Computed values

r2SCAN predicts that Mg$_2$Co$_2$In [Immm] has an unscreened plasma frequency of 3.56 eV, a √⟨v_F²⟩ of 5.25 ×10⁵ m/s, a ρ$_0$ × λ of 22.6 ×10⁻¹⁶ Ω m², a smallest principal plasma frequency of 1.20 eV, an ω$_p$,max of 5.36 eV and a best-axis ρλ of 10.5 ×10⁻¹⁶ Ω m².
r2SCAN predicts that Nb$_4$InAlC$_2$ [P$\bar{6}$m2] has a bare Drude plasma energy of 4.30 eV, an unscreened plasma energy (minimum over polarisation directions) of 2.36 eV, a lowest plasmon excitation energy of 18.35 eV, a solar absorptance at zero transmittance of 47 %, a T$_{vis}$ of a 10 nm film of 26 % and a width of the photon-energy range with hyperbolic dispersion of 0.00 eV.
r2SCAN gives SrMg$_2$Cu$_2$Ge$_2$ [R$\bar{3}$m] a reflectivity at 450 nm of 46 %, a reflectivity at 550 nm of 45 %, a reflectivity at 633 nm of 44 % and a reflectivity at 650 nm of 43 %.
r2SCAN gives Ce2Ni2Zn [Immm] an absolute value of eQV_zz/h at the zinc nucleus of 17.0 MHz and a highest Zn NQR frequency of 4.73 MHz.